With PBE+D3, we obtain for gurimite (Ba3O8V2) a maximum phonon frequency at Γ with the non-analytical term correction of 911 cm-1.
With HSE06, we obtain for perovskite YTiO3 (Pnma) a maximum phonon frequency at Γ with the non-analytical term correction of 693 cm-1.
Calculations on Be (P63/mmc) with vdW-DF3-opt2 (remark: the same as without the splitting, since it has no polar mode) yield a maximum phonon frequency at Γ with the non-analytical term correction of 697 cm-1.
With PBEsol, harmonic, on the crystal relaxed again in that, we obtain for tetragonal Na3S4Sb a maximum phonon frequency at Γ with the non-analytical term correction of 387 cm-1.
With HSE06, we obtain for oldhamite (CaS) a maximum phonon frequency at Γ with the non-analytical term correction of 349 cm-1 and a zone-center LO phonon frequency of 349 cm-1. Experimentally, it has a zone-centre LO phonon of 342 cm⁻¹.
Calculations on magnesium silicide (Mg2Si) (Fm-3m) with r2SCAN+rVV10 yield a maximum phonon frequency at Γ with the non-analytical term correction of 356 cm-1 and a zone-center LO phonon frequency of 356 cm-1. When Mg2Si (Fm-3m) is measured, the zone-centre LO phonon is 350 cm⁻¹ (300 K, free-carrier Drude term subtracted, dispersive Fourier reflection spectroscopy).
With HSE06, we obtain for rock-salt EuS (Fm-3m) a maximum phonon frequency at Γ with the non-analytical term correction of 257 cm-1 and a zone-center LO phonon frequency of 257 cm-1. Measurements on EuS (Fm-3m) find a zone-centre LO phonon of 278 cm⁻¹ (cubic, 2 K, IR measurement).
With r2SCAN+D4, we obtain for rock-salt OSr (Fm-3m) a maximum phonon frequency at Γ with the non-analytical term correction of 473 cm-1 and a zone-center LO phonon frequency of 473 cm-1. Measurements on OSr (Fm-3m) find a zone-centre LO phonon of 487 cm⁻¹ (approximate, from high-frequency cut-off, second-order Raman).
Calculations on AlCTa2 MAX phase (P63/mmc) with r2SCAN+D3 (remark: the same as without the splitting, since it is a metal in r²SCAN+D3) yield a maximum phonon frequency at Γ with the non-analytical term correction of 675 cm-1.
Calculations on c-O2Zr with r²SCAN yield a maximum phonon frequency at Γ with the non-analytical term correction of 665 cm-1 and a zone-center LO phonon frequency of 665 cm-1. Experimentally, it has a zone-centre LO phonon of 680 cm⁻¹ (fluorite).
With r2SCAN+rVV10, we obtain for chalcopyrite CuGaS2 a maximum phonon frequency at Γ with the non-analytical term correction of 395 cm-1.
With PBEsol, we obtain for ilmenite-type NiO3Ti a maximum phonon frequency at Γ with the non-analytical term correction of 677 cm-1.